Simulation summary

Cs₂HfMo₃O₁₂ (C2/c) by r2SCAN => CBM effective mass 2.30 m₀
NiRuSbO₆ (P3̄1c) by r2SCAN+U => CBM effective mass 3.00 m₀
CuCoBr₄ (I4̄) by r2SCAN+U+rVV10 => CBM effective mass 7.90 m₀
Ca₂YWO₆ (P2₁/c) by r2SCAN+U => CBM effective mass 1.20 m₀
Rb2NpS3 (C2/m) by r2SCAN+rVV10 => CBM effective mass 16.00 m₀
KNaNdNbO₅ (P4/nmm) by r2SCAN => CBM effective mass 0.87 m₀
TlYGeBr6 (P312) by r2SCAN+rVV10 => CBM effective mass 1.20 m₀
Na₂NdAcTe₄ (P2/m) by r2SCAN+rVV10 => CBM effective mass 0.50 m₀